First-principles data

1. CaGeO3 [C2/c, no. 15], (001) facet, 8.0 Å film: SevenNet-0 (machine-learned potential) surface energy σ 0.95 J m-2
2. Ir8Pd [I4/mmm, no. 139], (110) facet, 11.5 Å film: DFT-LDA (remark: doubtful: it includes the strain energy of another functional's geometry) surface energy σ 3.92 J m-2
3. Mg5Y [P4/mmm], (101) surface, 6.7 Å film: TM (remark: doubtful: it includes the strain energy of another functional's geometry) surface energy σ 1.05 J m-2
4. NiPRh [P-62m, no. 189], (10-10) facet, 10.2 Å film: r2SCAN+rVV10 surface energy σ 2.00 J m-2
5. Ni2ScZn [P4/mmm, no. 123], (110) facet, 6.6 Å film: MACE-MPA-0 (machine-learned potential) surface energy σ 1.19 J m-2
6. Nb2VMo [F-43m], (110) surface, 4.5 Å film: HSEsol (remark: doubtful: it includes the strain energy of another functional's geometry) surface energy σ 2.67 J m-2
7. BiLa6Se5 [C2/m, no. 12], (010) facet, 6.5 Å film: DFT-LDA (remark: doubtful: it includes the strain energy of another functional's geometry) surface energy σ 1.02 J m-2
8. AlAs2Ga3N2 [Cm, no. 8], (010) facet, 5.3 Å film: PET-OMAD-S (machine-learned potential) surface energy σ 0.41 J m-2
9. Ru3PtAl4 [R-3m], (11-20) surface, 4.2 Å film: PET-MAD-S 1.6 (machine-learned potential) surface energy σ 2.42 J m-2
10. CoPdTi4 [P4/mmm, no. 123], (101) facet, 11.4 Å film: r2SCAN+rVV10 (remark: doubtful: it includes the strain energy of another functional's geometry) surface energy σ 2.55 J m-2
11. HfIn3Sc2 [P4/mmm, no. 123], (101) facet, 9.2 Å film: r2SCAN+D3(BJ)-ATM surface energy σ 1.54 J m-2
12. Y5RhAu4 [P4/mmm], (110) surface, 9.9 Å film: HISS (remark: doubtful: it includes the strain energy of another functional's geometry) surface energy σ 1.06 J m-2
13. BaO8Ru2 [C2/m, no. 12], (110) facet, 14.1 Å film: MACE-MPA-0 (machine-learned potential) surface energy σ 0.01 J m-2
14. Y2CuSe [Cmcm], (100) surface, 7.7 Å film: DFT (PBEsol) surface energy σ 1.31 J m-2
15. NY5 [R-3m, no. 166], (11-20) facet, 3.5 Å film: DFT (r2SCAN) surface energy σ 1.13 J m-2
16. Au2NbTa [Cmm2, no. 35], (010) facet, 8.4 Å film: PET-OMat-S (machine-learned potential) surface energy σ 1.64 J m-2
17. GaLaPd [P-62m, no. 189], (10-10) facet, 6.2 Å film: PET-OMat-S (machine-learned potential) surface energy σ 0.90 J m-2
18. FeGe2MnY [I-4m2, no. 119], (100) facet, 7.8 Å film: MS-B86bl (remark: doubtful: it includes the strain energy of another functional's geometry) surface energy σ 1.56 J m-2
19. Hf5CN4 [C2/m], (100) surface, 9.2 Å film: HSEsol (remark: doubtful: it includes the strain energy of another functional's geometry) surface energy σ 2.83 J m-2
20. Ag9Cu [P4/mmm, no. 123], (101) facet, 11.3 Å film: hybrid DFT (HSE06) (remark: doubtful: it includes the strain energy of another functional's geometry) surface energy σ 0.95 J m-2
21. Na2Se4TaV [P-6m2, no. 187], (11-20) facet, 6.9 Å film: vdW-DF (remark: doubtful: it includes the strain energy of another functional's geometry) surface energy σ 0.71 J m-2
22. Ta8Cr [I4/mmm], (110) surface, 6.9 Å film: MACE-MPA-0 (machine-learned potential) surface energy σ 2.31 J m-2
23. InPSr [Pnma, no. 62], (100) facet, 11.1 Å film: DFT (PBEsol) surface energy σ 0.82 J m-2
24. Sc2RuNi [P4/mmm], (110) surface, 13.5 Å film: BEEF-vdW (remark: doubtful: it includes the strain energy of another functional's geometry) surface energy σ 1.78 J m-2
25. Cd3Se2Te [Cc, no. 9], (010) facet, 3.8 Å film: DFT (PBEsol) surface energy σ 0.25 J m-2
26. TiPt2 [Immm], (010) surface, 5.7 Å film: DFT-LDA (remark: doubtful: it includes the strain energy of another functional's geometry) surface energy σ 3.14 J m-2
27. O6Pb3Sn [R-3, no. 148], (11-20) facet, 5.9 Å film: DFT (r2SCAN) surface energy σ 0.57 J m-2
28. In5N2P3 [Cm, no. 8], (010) facet, 3.9 Å film: DFT (r2SCAN) surface energy σ 0.63 J m-2
29. Ag2HgSe4Si [I-42m, no. 121], (100) facet, 8.8 Å film: PET-MAD-S 1.6 (machine-learned potential) surface energy σ 0.49 J m-2
30. SrMgH4 [Cmc21], (010) surface, 19.9 Å film: PBEsol+D3(BJ) (remark: doubtful: it includes the strain energy of another functional's geometry) surface energy σ 0.63 J m-2
31. CGa2V6 [I4/mmm, no. 139], (101) facet, 8.8 Å film: hybrid DFT (HSE06) (remark: doubtful: it includes the strain energy of another functional's geometry) surface energy σ 2.43 J m-2
32. Ca2O4V [Pbam, no. 55], (010) facet, 13.7 Å film: r2SCAN+D3(BJ)-ATM surface energy σ 1.63 J m-2